## cubic Mo in Im-3m, #229, decohesion at a (100) layer of copper atoms substituting for molybdenum, 2.52 Cu atoms/nm² (1 per 4 primitive surface cells), charge-neutral supercell, cleaved between atomic layers 1.58 Å apart
r2SCAN+rVV10 on r2SCAN geometries results
remark: not checked against measurements; r2SCAN probably overstates the clean faces' magnetism
relaxed cleavage energy (sum over both faces): 6.69 J m-2

## cubic Cu in Fm-3m, #225, decohesion at a (111) layer of indium atoms substituting for copper, 6.03 In atoms/nm² (1 per 3 primitive surface cells), charge-neutral supercell, cleaved between atomic layers 2.06 Å apart
r2SCAN+rVV10 on r2SCAN geometries results
remark: not checked against measurements
relaxed cleavage energy (sum over both faces): 2.48 J m-2

## tetragonal Ti₂N in P4₂/mnm, #136, mode I cleavage on (100), anti-rutile-type structure, with a stepped cut in a cell of 3.02 × 9.87 Å
RPBE on rescaled r2SCAN geometries results
remark: not checked against measurements
ideal work of separation to form two relaxed surfaces in the most favorable configuration found with r2SCAN: 4.89 J m-2

## tetragonal ZrO₂ in P4₂/nmc, #137, mode I cleavage on (101), tetragonal structure, cut between atomic planes 1.17 Å apart, O-terminated on both sides, reconstructed in a 3.60 × 12.70 Å cell
PBEsol on rescaled r2SCAN geometries results
remark: not checked against measurements
ideal work of separation to form two relaxed surfaces in the most favorable configuration found with r2SCAN: 2.31 J m-2

## BeSe in F-43m, cleavage on the (111) plane, cut between atomic planes 2.24 Å apart, with Be outermost on one side and Se on the other
r2SCAN+rVV10 on r2SCAN geometries results
remark: not checked against measurements; may depend on the slab's thickness
relaxed W_sep (1×1 cell, total for the two surfaces): 3.76 J m-2
unrelaxed cleavage energy (total for both faces): 4.00 J m-2

## cubic AlSb in F-43m, #216, mode I cleavage on (111), cleaved between atomic layers 2.67 Å apart, one surface Al-terminated and the other Sb-terminated
HSE06 on r2SCAN geometries results
remark: not checked against measurements; the clean faces are a reconstruction, which may need heat to form; may depend on the slab's thickness; may be of another magnetic state
relaxed W_sep (1×1 cell, total for the two surfaces): 2.08 J m-2